DFT results

formula & symmetry & functional & result \\
\hline
Sc$_3$CO$_2$ & Immm, no. 71 & r2SCAN & density 4.29 g cm⁻³; decomposition energy ΔE$_d$ (compound minus competing phases) -47 meV atom⁻¹; E$_{coh}$ per atom 6.78 eV/atom; density of states at the Fermi energy 0.22 per eV per atom \\
SbAs$_2$S$_4$ & P1, no. 1 & r2SCAN+rVV10 & density 3.76 g cm⁻³; decomposition energy ΔE$_d$ (compound minus competing phases) 87 meV atom⁻¹; E$_{coh}$ per atom 3.17 eV/atom \\
Co$_{19}$Pr$_5$B$_6$ & P6/mmm, no. 191 & r2SCAN & density 8.30 g cm⁻³; decomposition energy ΔE$_d$ (compound minus competing phases) 90 meV atom⁻¹; density of states at the Fermi energy 0.54 per eV per atom \\
Na2Mg2Si5O13 & C2/m & r2SCAN & density 2.84 g cm⁻³; decomposition energy ΔE$_d$ (compound minus competing phases) 35 meV atom⁻¹; E$_{coh}$ per atom 5.88 eV/atom \\